{"formula": "Nb2Pt2GeSi", "sg": "Pmc21", "xc": "PBEsol", "N(E) within ~0.4 eV of E_F [states/eV per atom]": 0.593}
{"formula": "La3In3ZrTe8", "sg": "R-3m", "case": "on the lattice of Y3In3ZrTe8", "xc": "r2SCAN", "N(E) within ~0.4 eV of E_F [states/eV per atom]": 0.122, "Hill shear modulus [GPa]": 21.53, "Hill-averaged Young's modulus [GPa]": 52.22, "C11 [GPa]": 58.88, "C12 [GPa]": 14.21, "C13 [GPa]": 18.28}
{"formula": "Ir2RhS8", "sg": "P-1", "xc": "vdW-DF2", "N(E) within ~0.4 eV of E_F [states/eV per atom]": 0.387}
{"formula": "BaAuSn", "sg": "Pnma", "xc": "r2SCAN", "N(E) within ~0.4 eV of E_F [states/eV per atom]": 0.538}
{"formula": "paramontroseite VO₂", "sg": "Pnma", "case": "uniaxially strained by +2% along [001], zero transverse strain", "xc": "PBEsol", "N(E) within ~0.4 eV of E_F [states/eV per atom]": 0.517, "spin polarization around the Fermi energy [%]": 87.49, "maximum local spin moment [Bohr magnetons]": 0.778, "strain energy E_s [meV per atom]": 1.516, "uniaxial normal stress (compression negative) [GPa]": 2.194}
{"formula": "Ta₆TiV₃Ag₂", "sg": "I4mm", "xc": "PBEsol", "N(E) within ~0.4 eV of E_F [states/eV per atom]": 1.151}
{"formula": "Si₃GeSn₂", "sg": "P3m1", "case": "biaxial ε_∥ = -3%, (0001) plane", "xc": "HSE06", "N(E) within ~0.4 eV of E_F [states/eV per atom]": 0.131}
{"formula": "Hf₄AlC₃", "sg": "P6₃/mmc", "case": "biaxial ε_∥ = -1%, (11-20) plane", "xc": "r2SCAN", "N(E) within ~0.4 eV of E_F [states/eV per atom]": 0.205, "strain energy E_s [meV per atom]": 3.814, "average in-plane normal stress (+ tensile, − compressive) [GPa]": -4.258}